Simulation summary

DFT-r2SCAN run on 4H-AlN [P63mc] finished: average Al vibrational frequency ωav = 438 cm-1, average N vibrational frequency ωav = 626 cm-1
HSE06 + spin-orbit coupling run on monoclinic Ba2CaGa2As4 [C2/m] finished: intrinsic Seebeck coefficient at 300 K with DOS scattering = -811 uV/K, intrinsic Seebeck coefficient at 600 K with DOS scattering = -414 uV/K, intrinsic Seebeck coefficient at 900 K with DOS scattering = -296 uV/K
DFT-r2SCAN run on MgCdS2 [Pna21], at 300 K finished: cubic force at classical thermal amplitudes (% of harmonic) = 23, 4ph percentage of the scattering rate of heat-carrying modes = 12, coherence contribution to lattice thermal conductivity in percent = 2
r2SCAN+U run on monoclinic CaNi2(PO4)2 [C2/c] (remark: without LO-TO splitting) finished: highest-frequency Γ mode without LO–TO splitting = 1163 cm-1
r2SCAN+U and HSE06 run on triclinic ZnSc2VO6 [P1] (remark: signs depend on the cell's orientation) finished: piezoelectric tensor component e11 = -0.28 C/m2, piezoelectric tensor component e12 = -1.20 C/m2, piezoelectric tensor component e13 = -0.72 C/m2, piezoelectric tensor component e14 = 0.43 C/m2, piezoelectric tensor component e15 = -0.77 C/m2, piezoelectric tensor component e16 = -0.23 C/m2
DFT-r2SCAN run on rhombohedral Mg2InSbO6 [R3], temp. 300 K finished: cubic force at classical thermal amplitudes (% of harmonic) = 14, 4ph percentage of the scattering rate of heat-carrying modes = 3, coherence contribution to lattice thermal conductivity in percent = 2
DFT-r2SCAN run on hexagonal HfCuSn [P63mc] finished: root mean square atomic displacement (Hf, ∥ c, 298 K) = 0.069 Å, square root of the mean-square displacement (MSD) of Hf along an axis normal to c at 298 K = 0.074 Å, root mean square atomic displacement (Cu, ∥ c, 298 K) = 0.121 Å, square root of the mean-square displacement (MSD) of Cu along an axis normal to c at 298 K = 0.084 Å, root mean square atomic displacement (Sn, ∥ c, 298 K) = 0.080 Å, square root of the mean-square displacement (MSD) of Sn along an axis normal to c at 298 K = 0.070 Å
HSE06 + spin-orbit coupling run on trigonal HgGeSe [P3m1] finished: intrinsic Seebeck coefficient at 300 K with DOS scattering = -76 uV/K, intrinsic Seebeck coefficient at 600 K with DOS scattering = -57 uV/K, intrinsic Seebeck coefficient at 900 K with DOS scattering = -50 uV/K